First-principles data

At the revPBE level, hafnium vanadium carbide (HfV3C4) [No. 12] shows a density of states within about 0.2 eV of the Fermi level of 0.504 states/eV per atom.

According to GGA-PBEsol, GeSi3O8 [C2] (on the lattice of SnSi3O8) (remark: doubtful) has a mean electron mass of 0.63 m_e.